Calculations on rhombohedral Ba<sub>3</sub>As<sub>2</sub>O<sub>8</sub> (0001)/monoclinic AlGa<sub>3</sub>N<sub>4</sub> (010) [wurtzite (11-20)] with r2SCAN+rVV10 with HSE06 band edges yield a ΔE<sub>v</sub> (Ba<sub>3</sub>As<sub>2</sub>O<sub>8</sub> relative to AlGa<sub>3</sub>N<sub>4</sub>) of -1.87 eV and a ΔE<sub>c</sub> (Ba<sub>3</sub>As<sub>2</sub>O<sub>8</sub> relative to AlGa<sub>3</sub>N<sub>4</sub>) of 0.664 eV.

With r2SCAN+rVV10 with HSE06 band edges, we obtain for CaFI on WSi2N4 (remark: this method failed a lab check: barrier for holes) a ΔE<sub>v</sub> (WSi<sub>2</sub>N<sub>4</sub> relative to CaFI) of 1.35 eV.

With r²SCAN, we obtain for ZrSi<sub>2</sub> (Cmcm) a shear modulus μ of 101 GPa and an E of 241 GPa. Measurements on ZrSi2 (Cmcm) find a Young's modulus of 234.8 GPa (orthorhombic).

With r2SCAN+rVV10, we obtain for P63/mmc MnAs(10-10) on P-4m2 CdZnTe2(100) [zincblende (110)] a shortest nearest-neighbour distance across the interface of 2.40 Å and an interface dipole of 0.275 eV.

Calculations on a film of orthorhombic BiTi<sub>8</sub>O<sub>7</sub> (010) on orthorhombic RuP<sub>2</sub> (010) with r2SCAN+rVV10 yield a shortest nearest-neighbour distance across the interface of 2.50 Å and an interface dipole of -1.99 eV.

With r2SCAN+rVV10, we obtain for a film of fcc Ag (110) on α-BaCu<sub>2</sub>S<sub>2</sub> (101) (remark: this method failed a lab check: work of separation) a work of interfacial separation of 1.25 J m⁻².

With r2SCAN+rVV10, we obtain for a film of monoclinic ZrS<sub>3</sub> (001) on orthorhombic Al<sub>4</sub>CO<sub>4</sub> (110) a work of interfacial separation of 0.238 J m⁻², a shortest nearest-neighbour distance across the interface of 2.59 Å and an interface dipole of -0.830 eV.

With r2SCAN+rVV10 with HSE06 band edges, we obtain for hexagonal WSe<sub>2</sub> (0001)/rhombohedral La<sub>4</sub>Ti<sub>3</sub>O<sub>12</sub> (0001) a ΔE<sub>v</sub> (WSe<sub>2</sub> relative to La<sub>4</sub>Ti<sub>3</sub>O<sub>12</sub>) of 1.38 eV and a ΔE<sub>c</sub> (WSe<sub>2</sub> relative to La<sub>4</sub>Ti<sub>3</sub>O<sub>12</sub>) of -1.70 eV.